amorphous As₄₀Se₆₀ | r²SCAN with HSE06's shift (remark: a learned potential made the glass) | refractive index at 1550 nm 2.830
amorphous As24Si20Ge11.5Se44.5 | r²SCAN+D3 (remark: a learned potential made the glass) | formation energy -0.171 eV/atom
amorphous 56.2SiO₂–31.5MgO–12.4Al₂O₃ (mol%) | r²SCAN with HSE06's shift (remark: a learned potential made the glass) | computed Tauc gap 6.17 eV | refractive index at 633 nm 1.575
amorphous P15Se72Te13 | r²SCAN with HSE06's shift (remark: a learned potential made the glass) | refractive index at 1550 nm 3.034
amorphous Sb₂₀As₇Se₇₃ | r²SCAN (remark: a learned potential made the glass) | static dielectric constant 20.5
amorphous 55Al₂O₃–45B₂O₃ (mol%) | r²SCAN with HSE06's shift (remark: a learned potential made the glass) | computed Tauc gap 6.61 eV | refractive index at 633 nm 1.590
amorphous Ge₃₅As₂₅S₄₀ | a learned potential | density 3.718 g/cm³ | number density 39.30 atoms/nm³ | mean coordination 2.931
amorphous Co₄₄Fe₃₀B₁₉Ta₇ | r²SCAN (remark: a learned potential made the glass) | density 9.004 g/cm³ | mean coordination 12.3 | mean bond length 2.474 Å | formation energy -0.0120 eV/atom
amorphous BSiOxNy (B:Si = 50:50, O:N = 95:5) | r²SCAN (remark: a learned potential made the glass) | static dielectric constant 3.63
amorphous 59ZnO–21GeO₂–14HfO₂–6SnO₂ (mol%) | r²SCAN (remark: a learned potential made the glass) | static dielectric constant 13.2
amorphous Si51K30B19 oxide | r²SCAN+rVV10 (remark: a learned potential made the glass) | density 2.202 g/cm³ | mean bond length 2.139 Å | formation energy -2.74 eV/atom
amorphous 66.7SiO₂–26La₂O₃–7.3P₂O₅ (mol%) | r²SCAN+rVV10 (remark: a learned potential made the glass) | density 4.171 g/cm³ | Young's modulus 72.8 GPa | mean coordination of the cations 5.34 | mean bond length 2.107 Å | formation energy -3.27 eV/atom
amorphous 58ZrO₂–31HfO₂–11TiO₂ (mol%) | r²SCAN (remark: a learned potential made the glass) | static dielectric constant 22.7
amorphous Ge₂₄Te₄₄S₃₂ | r²SCAN with HSE06's shift (remark: a learned potential made the glass; this method failed a lab check: Tauc gap, between like materials) | computed Tauc gap 0.925 eV
amorphous Ge20Te50S30 | r²SCAN+rVV10 (remark: a learned potential made the glass) | density 4.542 g/cm³ | Young's modulus 19.0 GPa | mean coordination 2.45 | mean bond length 2.500 Å | formation energy -0.0719 eV/atom
amorphous As₂₄Ga₁₁.₅Se₆₄.₅ | a learned potential | density 4.371 g/cm³ | number density 34.21 atoms/nm³ | mean coordination 2.532
amorphous As24Ge11.5S41.3Se23.2 | HSE (remark: a learned potential made the glass) | computed gap without tail states 2.68 eV
amorphous Si69P17Ca14 oxide | r²SCAN (remark: a learned potential made the glass) | static dielectric constant 5.22
amorphous 96.9SiO₂–3.1Na₂O (mol%) | r²SCAN (remark: a learned potential made the glass) | static dielectric constant 4.17
amorphous 66.7SiO₂–30B₂O₃–3.3K₂O (mol%) | r²SCAN (remark: a learned potential made the glass) | static dielectric constant 4.01
amorphous Si₀.₇₁Al₀.₂₃B₀.₀₆O₁.₁₂₉N₀.₄₈₄ | r²SCAN+rVV10 (remark: a learned potential made the glass) | density 2.607 g/cm³ | Young's modulus 121 GPa | mean coordination of the cations 3.97 | mean bond length 1.693 Å | formation energy -2.33 eV/atom
amorphous Al₀.₅Si₀.₅O₀.₉₆₈N₀.₅₂₁ | r²SCAN with HSE06's shift (remark: a learned potential made the glass) | computed Tauc gap 5.23 eV | refractive index at 633 nm 1.762
amorphous Si₀.₉₅Al₀.₀₅O₁.₅₃₆N₀.₂₉₃ | r²SCAN+rVV10 (remark: a learned potential made the glass) | density 2.308 g/cm³ | Young's modulus 80.4 GPa | mean coordination of the cations 3.96 | mean bond length 1.651 Å | formation energy -2.58 eV/atom
amorphous Hf73Lu16Al11 oxynitride with 50% N | r²SCAN (remark: a learned potential made the glass) | static dielectric constant 23.6